DFT results

compound	system	theory	remark	result
AlH(acac) on Rh(111)	acac: acetylacetonate	rev-vdW-DF2	this method missed its lab check	formation energy referenced to solid Al and gas-phase CH4, H2O and H2 1.24 eV
F occupying the oxygen site in amorphous 2:2:1 In-Ga-Zn oxide	O site with bonds to Ga (1.83, 1.99 Å) and In (2.14 Å) before defect formation, εF at the CBM, μ = ½E(F2) and ½E(O2)	HISS	a learned potential made the glass; not checked against measurements; one site in one model	ΔEf (charge +1) -0.65 eV; ΔEf (charge -1) 0.49 eV
adsorbed CH3N(CH3)NH on ε-TaN(10-11) (N termination)	-	optB88-vdW//rev-vdW-DF2	the same calculation in rev-vdW-DF2 missed its lab check	formation energy relative to CH4(g), NH3(g) and H2(g) 0.75 eV
Cl dopant at the O site of amorphous In-Zn-O with cation ratio In:Zn = 1:2	in place of an O atom that was bonded to Zn at 1.96 and 2.03 Å and In at 2.06 and 2.46 Å, Fermi level at the bottom of the conduction band, with 1/2 Cl2 and 1/2 O2 as references	DD-PBE0	a learned potential made the glass; not checked against measurements; one site in one model; a lower form of another sort isn't counted	ΔEf (charge +1) 1.35 eV
SiCH3 adsorbed on Si-terminated tetragonal MoSi2(112) precovered with 14.5 O per nm²	1.24 nm² cell	r2SCAN+rVV10//rev-vdW-DF2	the same calculation in rev-vdW-DF2 missed its lab check on clean surfaces; the surface itself rearranges; the layer rearranges into a higher form than its reference, and a lower one may exist; the layer has a lower arrangement that the search missed; may include a further rebuilding of the surface	formation energy relative to CH4(g), SiH4(g) and H2(g) 1.05 eV; change in adsorption energy relative to the clean surface (positive = weaker binding) 1.24 eV
cyclo[CCCCHCHCH] adsorbed on Mo(321)	-	optB88-vdW//rev-vdW-DF2	the same calculation in rev-vdW-DF2 missed its lab check	formation energy relative to CH4(g) and H2(g) 5.54 eV
Ir(CH2CHCHCH2)Cp adsorbed on Ir(211)	-	optB88-vdW//rev-vdW-DF2	the same calculation in rev-vdW-DF2 missed its lab check	formation energy (against Ir(CH2CHCHCH2)Cp(g)) -4.29 eV; E_f [reference phases: Ir(s), CH4(g), H2(g)] 7.11 eV
adsorbed BN on Ru(0001)	-	rev-vdW-DF2	this method missed its lab check	formation energy relative to BH3(g), NH3(g) and H2(g) -1.20 eV